Calculated properties

| Compound | Symmetry | System | Theory | Calculated band gap [eV] |
|---|---|---|---|---|
| CaCu2ZrS4 | Pc | - | PBE | 0.84 |
| NaBiF6 | No. 225 | using the NaSbF6 cell parameters | HSE06 | 5.07 |
| ordered Hf0.5Zr0.5O2 | No. 115 | - | GW (G0W0 from PBE) | 5.89 |
| K4ZnBi2 | No. 20 | - | HSE06@PBE | 0.94 |
| K2WO4 | C2/m | - | PBEsol | 4.54 |
| CoNiSb6 | No. 12 | - | r²SCAN | 0.00 |
| ZrPCl | No. 156 | (0001) biaxial strain, ε = -2.4% | GW (G0W0 from PBE) | 2.09 |
| MgCdW2O8 | P2 | +1.2% uniaxial strain along [001] | HSE06@PBE | 4.92 |
| ordered Hf0.5Zr0.5 | No. 187 | (0001) plane strained biaxially by +2%, remaining dimensions unchanged | revPBE | 0.00 |
| ScInAlN3 | P3m1 | +3.6% shear strain between [1-100] and [0001] | r²SCAN | 1.31 |
| Na3Y3Se5S | No. 8 | P = 4 GPa | PBE0@PBE | 3.39 |
| BaAg2Se2 | No. 164 | - | AM05 | 0.62 |